Computed values

crystal & space group & case & method & result \\
\hline
tetragonal Ba$_2$AlTaO$_6$ & P4/mmm & - & DFT-PBE & lowest zone-center optical phonon frequency (negative if imaginary) 97.93 cm⁻¹; mean clamped-ion dielectric constant 4.902; mean long-wavelength refractive index 2.214 \\
SnO2 & P3121 & - & SevenNet-l3i5+D3(BJ) (machine-learned potential) & lowest zone-center optical phonon frequency (negative if imaginary) 92.64 cm⁻¹ \\
orthorhombic YTaO$_4$ & Pmn2$_1$ & - & DFT-PBEsol & lowest zone-center optical phonon frequency (negative if imaginary) 19.00 cm⁻¹ \\
InBiPBr & - & sheet, +4% biaxial strain in its plane & DFT-PBE & lowest zone-center optical phonon frequency (negative if imaginary) 47.11 cm⁻¹ \\